Task: estimate the GGA-PBEsol result for RbHClF [Ima2, no. 46] (constrained to the CsHClF lattice).
Answer: calculated smallest valence-to-conduction band gap at the same k-point 4.789 eV

Q: What does SevenNet-0 (machine-learned potential) give for ZrHfMo₄N₆ [P3̄m1, no. 164]?
A: The average volume per atom is 10.8 Å³ per atom.

Task: estimate the GGA-PBE result for Ca₃MgF₈ [Cmmm, no. 65].
Answer: E_form -3.74 eV atom⁻¹

Experiment gives unstrained CrTe (NiAs type, P63/mmc) an ordered moment of 2.45 μB (for Cr).
Task: estimate the WC result for NiAs-type chromium monotelluride [P6₃/mmc, no. 194] (uniaxial strain ∥ [112̄0]: +2%, transverse dimensions constant).
Answer: electronic density of states near the Fermi level (within about 0.2 eV) 0.469 states/eV per atom, Fermi-surface average of v_F 3.799 10⁵ m/s, spin polarization near E_F 67.13 % and maximum local spin moment 3.765 Bohr magnetons